amorphous SiO2 with 4.1 OH per nm², reaction O-H* + Mo(C6H6)2 → O-Mo(C6H6)(C6H6·H)* at a full inhibitor layer of bis(dimethylamino)dimethylsilane (bound by SiMe2(NMe2)2 + H* → SiC4H12N* + C2H7N; 2.1 per nm²), less one molecule per cell,, 1.45 nm² cell, gas at 10 Pa by transition-state theory on HSE06-D3(BJ)//r2SCAN+rVV10 (remark: not checked against measurements; a spectator ligand has slipped on or left its metal; a structure isn't fully relaxed; one patch of a glass that a learned potential made; the product can fall back, so it assumes a further step that takes 1 s; the reference layer relaxed to a lower form; the slab has a lower form; with estimated vibrations) -> log10 of the net rate per site in s⁻¹, ignoring competing reactions (150 °C) -16.4, log10 of the net rate per site in s⁻¹, ignoring competing reactions (250 °C) -13.4, log10 of the net rate per site in s⁻¹, ignoring competing reactions (350 °C) -12.5